We ran r²SCAN on Co4Mn4Rh4Sb3Sn (P-43m, cubic) and found that its maximum magnetic moment on an individual atom is 3.83 μ_B, its saturation magnetization is 1.15 T, its abs((N_↑ − N_↓)/(N_↑ + N_↓)) at E_F is 97 % and its energy advantage of parallel spin alignment over the best alternative arrangement is 125 meV per magnetic atom.
We ran BEEF-vdW, on RPBE's structures on the (201) surface of MgAg6In (P4/mmm) and found that its BEEF-vdW hydrogen adsorption energy E_ads is 0.30 eV, its BEEF-vdW chlorine adsorption energy E_ads is -1.29 eV and its E_ads(H) − E_ads(Cl) (BEEF-vdW) is 1.59 eV.
We ran HSE06, as a correction to r2SCAN+rVV10 on a spinel FeRh2S4(310) slab (remark: a learned potential puts a cut that couldn't be used 0.10 J/m² lower) and found that its ionization energy (HSE06) is 6.84 eV and its hybrid-functional (HSE06) electron affinity at the most stable facet is 5.40 eV.
We ran r²SCAN on CrNb5Se8 (Pm, monoclinic) and found that its ΔE_f is -0.94 eV atom⁻¹.